Calculated properties

Mg2RhCu3 (R-3m), (11-23) surface; r²SCAN; vacuum work function 4.11 eV